Simulation summary

parallel bilayer of CdI2-type ZnCl2 sliding from AbC AbC to AbC BcA stacking, stacking notation starts at the bottom, capitals mark anions / optB86b-vdW (remark: not checked against measurements) / lattice constant (fixed at the monolayer value) 3.540 angstrom / peak shear stress τ_max, sliding from the AbC AbC stacking 231 MPa
a bilayer of MoSSe (Se-Mo-S from the bottom) on MoSSe (S-Mo-Se from the bottom) sliding from AbA BcB to AbA CaC stacking, under a vertical pressure of 4 GPa, sites lettered from the bottom, anions in capitals / rev-vdW-DF2 (remark: not checked against measurements) / lattice constant (fixed at the monolayer value) 3.228 angstrom / change in the electrostatic potential jump, upper minus lower vacuum 159.2 mV / switchable 2D polarization (half the absolute change in out-of-plane dipole moment per unit area) 0.705 pC/m / second-order 2D elastic constant C11 of a single sheet 126.2 N/m / second-order 2D elastic constant C12 of a single sheet 28.2 N/m
monolayer CdCl2 on monolayer SnSe2 (parallel, AbC AbC → AbC BcA sliding), stacking written from the bottom layer up, anion sites capitalized, lattice mismatch fully accommodated by strain / DFT (LDA) (remark: not checked against measurements) / in-plane lattice parameter a 3.763 angstrom / change in the electrostatic potential jump, upper minus lower vacuum -30.1 mV / switchable 2D polarization (half the absolute change in out-of-plane dipole moment per unit area) 0.133 pC/m / interlayer sliding barrier out of the AbC AbC stacking 14.76 meV per unit cell / areal sliding energy barrier out of AbC AbC stacking 1.204 meV Å⁻² / sliding barrier out of AbC BcA stacking 10.34 meV per unit cell
SnS2-supported HfSSe layer (S-Hf-Se bottom to top) under the AbC AbC → AbC BcA sliding transition, stacking written from the bottom layer up, anion sites capitalized, lattice mismatch fully accommodated by strain / rev-vdW-DF2 (remark: not checked against measurements) / in-plane lattice parameter a 3.675 angstrom / change in the electrostatic potential jump, upper minus lower vacuum 7.8 mV / switchable 2D polarization (half the absolute change in out-of-plane dipole moment per unit area) 0.035 pC/m
bilayer WSSe along the AbA BcB → AbA CaC sliding path (bottom layer S-W-Se, top layer Se-W-S, read upward), biaxial strain ε = -2%, site order: bottom to top, uppercase = anion / r2SCAN+rVV10 (remark: not checked against measurements) / lattice constant set equal to that of the correspondingly strained monolayer 3.172 angstrom / magnitude of the vacuum-level difference across a freestanding WSSe layer on this lattice 0.736 V / change in the electrostatic potential jump, upper minus lower vacuum 57.3 mV / switchable 2D polarization (half the absolute change in out-of-plane dipole moment per unit area) 0.254 pC/m / binding energy between the layers 21.93 meV Å⁻² / energy barrier for interlayer sliding 11.61 meV per unit cell
antiparallel CdCl2/HfSe2 heterobilayer (CdCl2 on top) sliding from AbC AcB to AbC BaC stacking, stacking written from the bottom layer up, anion sites capitalized, lattice mismatch fully accommodated by strain / rev-vdW-DF2 (remark: not checked against measurements) / in-plane lattice parameter a 3.766 angstrom / change in the electrostatic potential jump, upper minus lower vacuum -31.9 mV / switchable 2D polarization (half the absolute change in out-of-plane dipole moment per unit area) 0.141 pC/m
a CuInP2S6-type monolayer of AgScP2Se6, relaxed from a polar start, dipole pointing up / DFT-r2SCAN (remark: not checked against measurements; it has no polar well) / in-plane lattice parameter a 6.499 angstrom / vertical centre-to-centre distance between the highest and lowest atoms 3.51 angstrom / voltage of the top-side vacuum with respect to the bottom-side vacuum 0.000 V
an antiparallel bilayer of CdI2-type ZnBr2 on GaSe sliding from AbbA BaC to AbbA CbA stacking, sites lettered from the bottom, anions in capitals, strained to a common lattice / r2SCAN+rVV10 (remark: not checked against measurements) / in-plane lattice parameter a 3.741 angstrom / isotropic in-plane strain imposed on the GaSe layer -0.26 % / biaxial strain of the CdI2-type ZnBr2 layer 0.46 % / change in the electrostatic potential jump, upper minus lower vacuum 14.3 mV / switchable 2D polarization (half the absolute change in out-of-plane dipole moment per unit area) 0.063 pC/m / interlayer binding energy (in AbbA BaC stacking) 13.63 meV/Å²
antiparallel CdI2-type ZnBr2 bilayer along the AbC AcB → AbC BaC sliding path, stacking notation starts at the bottom, capitals mark anions / r2SCAN+rVV10 / lattice constant (fixed at the monolayer value) 3.724 angstrom
single-layer α-In2Se3-structured Al2SSe2 with atomic planes S/Al/Se/Al/Se from the bottom up, polar initial geometry, 4-coordinated metal lower and 6-coordinated metal upper, then relaxed / r2SCAN+rVV10 (remark: another form is lower than the polar one) / in-plane lattice parameter a 3.679 angstrom
an antiparallel bilayer of GaSe-type AlSe on GaSe sliding from AbbA BaaB to AbbA CbbC stacking, sites lettered from the bottom, anions in capitals, strained to a common lattice / rev-vdW-DF2 (remark: not checked against measurements) / in-plane lattice parameter a 3.769 angstrom / change in the electrostatic potential jump, upper minus lower vacuum 23.1 mV / switchable 2D polarization (half the absolute change in out-of-plane dipole moment per unit area) 0.102 pC/m
AbbA BccB-to-AbbA CaaC sliding path of the Se-Ga-Ga-Te-Te-Ga-Ga-Se (bottom to top) Ga2SeTe bilayer of GaSe-type layers, stacking notation starts at the bottom, capitals mark anions / r2SCAN+rVV10 (remark: not checked against measurements) / lattice constant (fixed at the monolayer value) 3.914 angstrom / magnitude of the electrostatic potential step across a lone GaSe-type Ga2SeTe layer on this lattice 0.357 V / change in the electrostatic potential jump, upper minus lower vacuum 56.5 mV / switchable 2D polarization (half the absolute change in out-of-plane dipole moment per unit area) 0.250 pC/m / binding energy between the layers 15.13 meV Å⁻² / energy barrier for interlayer sliding 15.25 meV per unit cell
4-layer stack of WSi2N4 in AbBcBbA CaAbAaC AbBcBbA BcCaCcB stacking, stacking notation starts at the bottom, capitals mark anions / rev-vdW-DF2 (remark: not checked against measurements) / lattice constant (fixed at the monolayer value) 2.909 angstrom / potential step (top vacuum minus bottom vacuum) 139.8 mV / out-of-plane polarization P_2D (positive upward) 1.238 pC/m
a parallel bilayer of CdI2-type ZnI2 sliding from AbC AbC to AbC BcA stacking, sites lettered from the bottom, anions in capitals / r2SCAN+rVV10 / lattice constant (fixed at the monolayer value) 4.033 angstrom
a bilayer of GaSe-type GaInSe2 (Se-In-Ga-Se from the bottom) on ZrSe2 sliding from AbC AbbA to AbC BccB stacking, sites lettered from the bottom, anions in capitals, strained to a common lattice / DFT (LDA) (remark: not checked against measurements) / in-plane lattice parameter a 3.766 angstrom / change in the electrostatic potential jump, upper minus lower vacuum -67.2 mV / switchable 2D polarization (half the absolute change in out-of-plane dipole moment per unit area) 0.298 pC/m / sliding barrier out of AbC AbbA stacking 28.14 meV per unit cell / interlayer sliding barrier per unit area leaving AbC AbbA stacking 2.291 meV Å⁻² / sliding barrier per unit cell out of AbC BccB stacking 4.95 meV per unit cell
6-layer stack of BN in Ab Ca Ab Ca Ab Bc stacking, stacking notation starts at the bottom, capitals mark anions / DFT (LDA) (remark: not checked against measurements) / lattice constant (fixed at the monolayer value) 2.489 angstrom / potential step (top vacuum minus bottom vacuum) 147.4 mV / out-of-plane polarization P_2D (positive upward) 1.305 pC/m
a bilayer of GaSe-type Ga2SSe (Se-Ga-Ga-S from the bottom) on GaSe sliding from AbbA BaaB to AbbA CbbC stacking, sites lettered from the bottom, anions in capitals, strained to a common lattice / rev-vdW-DF2 (remark: not checked against measurements) / in-plane lattice parameter a 3.736 angstrom / change in the electrostatic potential jump, upper minus lower vacuum 1.2 mV / switchable 2D polarization (half the absolute change in out-of-plane dipole moment per unit area) 0.006 pC/m
a parallel bilayer of CdCl2 sliding from AbC AbC to AbC BcA stacking, sites lettered from the bottom, anions in capitals / DFT (LDA) (remark: not checked against measurements) / lattice constant (fixed at the monolayer value) 3.747 angstrom / sliding barrier out of AbC BcA stacking 12.66 meV per unit cell / sliding barrier per area (out of AbC BcA stacking) 1.041 meV/Å² / interlayer sliding barrier out of the AbC AbC stacking 11.28 meV per unit cell / peak interlayer shear stress (out of AbC BcA stacking) 243 MPa
bilayer of α-In2Se3-type Ga2Te3 (fourfold side down) on α-In2Se3-type Ga2Te3 (fourfold side up) sliding from AcBbA BaAcB to AcBbA CbBaC stacking, stacking notation starts at the bottom, capitals mark anions / r2SCAN+rVV10 (remark: not checked against measurements; a layer's own planes slip at some shifts, so it may keep its form only by symmetry) / lattice constant (fixed at the monolayer value) 4.093 angstrom / interlayer binding energy (in AcBbA CbBaC stacking) 15.68 meV/Å²
monolayer Al2Te3 in the α-In2Se3 structure, polar initial geometry, 4-coordinated metal lower and 6-coordinated metal upper, then relaxed / DFT-r2SCAN (remark: not checked against measurements) / in-plane lattice parameter a 4.103 angstrom / vertical centre-to-centre distance between the highest and lowest atoms 6.84 angstrom / height of the middle anion above the metals' mean 0.423 angstrom / out-of-plane polarization P_2D (positive upward) -12.58 pC/m / voltage of the top-side vacuum with respect to the bottom-side vacuum -1.421 V
antiparallel bilayer of GaSe-type InS on ZrSe2 sliding from AbC AccA to AbC BaaB stacking, stacking written from the bottom layer up, anion sites capitalized, lattice mismatch fully accommodated by strain / DFT (LDA) (remark: not checked against measurements) / in-plane lattice parameter a 3.757 angstrom / change in the electrostatic potential jump, upper minus lower vacuum -82.4 mV / switchable 2D polarization (half the absolute change in out-of-plane dipole moment per unit area) 0.365 pC/m / interlayer sliding barrier for sliding away from AbC AccA stacking 26.62 meV per unit cell / area-normalised sliding barrier out of AbC AccA stacking 2.178 meV Å⁻² / E_barrier for interlayer sliding out of AbC BaaB stacking 5.98 meV per unit cell
a CuInP2S6-type monolayer of CuBiP2Se6, relaxed from a polar start, dipole pointing up / r2SCAN+rVV10 (remark: another form is lower than the polar one) / in-plane lattice parameter a 6.558 angstrom
sliding vdW homobilayer of GaS (0° twist, initial stacking AbbA BccB, final stacking AbbA CaaC), under 4 GPa of vertical compressive stress, atomic planes lettered upward, capitals mark anions / rev-vdW-DF2 (remark: not checked against measurements) / lattice constant (fixed at the monolayer value) 3.600 angstrom / change in the electrostatic potential jump, upper minus lower vacuum 74.0 mV / switchable 2D polarization (half the absolute change in out-of-plane dipole moment per unit area) 0.328 pC/m / maximum shear stress along the interlayer sliding path 931 MPa / second-order 2D elastic constant C11 of a single sheet 85.2 N/m / second-order 2D elastic constant C12 of a single sheet 19.5 N/m
bilayer of GaSe-type GaInS2 (S-Ga-In-S from the bottom) on HfSe2 sliding from AbC AbbA to AbC BccB stacking, stacking written from the bottom layer up, anion sites capitalized, lattice mismatch fully accommodated by strain / optB86b-vdW (remark: not checked against measurements) / in-plane lattice parameter a 3.726 angstrom / change in the electrostatic potential jump, upper minus lower vacuum -28.6 mV / switchable 2D polarization (half the absolute change in out-of-plane dipole moment per unit area) 0.127 pC/m